Simulation summary

## PtIrMg₄Ge₂ [P6̄m2, #187]
r2SCAN results
compression modulus: 106 GPa

## β-SrCN₂
r2SCAN results
compression modulus: 62 GPa

## Ga₄IrRh₃Y₂ [P4̄m2, #115]
r2SCAN results
compression modulus: 140 GPa

## Al₂AuRu [P4/mmm, #123]
r2SCAN results
compression modulus: 185 GPa